First-principles data

Task: estimate the r2SCAN meta-GGA result for copper at the manganese position in intermetallic V₆MnIn (Pm-3) (1 out of 4).
Answer: DOS near EF (about ±0.4 eV) 1.013 states/eV per atom

Task: estimate the DFT (PBEsol) result for the (100) face of barium copper sulfur fluoride (BaCuSF) (P4/nmm) (12.1 Å slab).
Answer: IP 3.5 eV

Q: What does HSE06 hybrid DFT give for intermetallic Ta₂MoCo₉ (P-3m1)?
A: The DOS near EF (about ±0.4 eV) is 0.490 states/eV per atom.

Q: What does r2SCAN meta-GGA give for the (10-10) surface of Li2BaMg2Si2 (R-3m) (3.9 Å film)?
A: The DOS near EF (about ±0.2 eV) is 0.319 states/eV per atom.